crystal, space group, case, method, result
chalcopyrite AgGaS₂, -, (001) in-plane biaxial strain of -3%, MS0, energy relative to the unstrained structure 7.922 meV per atom; average of the two in-plane principal stresses (tension taken as positive) -1.961 GPa
TaW₂Mo₃, P4/mmm, -, TPSS, DOS within ~0.2 eV of E_F 0.489 states/eV per atom
Ni2Si, P-62m, -, PBEsol, DOS within ~0.2 eV of E_F 0.402 states/eV per atom
Ti₂Zn, P-62m, -, LDA, cell volume per atom 15.1 A^3/atom